Calculated properties

NiAs-type PtSb (P63/mmc), (10-10) surface, 11.0 Å film
functional: vdW-DF-C09
work function: 4.58 eV